Computed values

Q: What does HSE06 on r2SCAN+rVV10 geometries give for a free-standing (112) film of 6 cation layers cut from anatase (I41/amd) TiO2 (with 1 HCl taken up on each face per 29 Å² cell) (remark: not checked against measurements; these methods wrongly put other TiO2 phases below rutile)?
A: The excess energy over bulk rutile (space group P42/mnm) and isolated HCl at 0 K is 5.6 meV per cation and the bulk transformation energy from rutile (P42/mnm) to the polymorph from which the slab was cut is -91.7 meV per cation.